DFT results

ScAlB2N4 in Pm by r²SCAN => mean electronic relative permittivity 5.627, long-wavelength refractive index (mean over directions) 2.372